{"formula": "amorphous In-Ga-Zn-O (In:Ga:Zn = 1:3:2)", "case": "O atom (bonded to 1 In and 3 Zn; 3.01 Å from the defect) at an O vacancy holding two H (charge 0; as two H on metals; the missing O was bonded to 2 Ga and 1 Zn; nearest metals Ga at 1.7 Å, Zn at 2.0 Å, Ga at 2.0 Å, Ga at 3.1 Å and In at 3.4 Å)", "xc": "HSE06 on r²SCAN geometries", "remark": "such values missed their lab check; a learned potential made the glass", "¹⁷O QCC (C_Q) [MHz]": 2.39}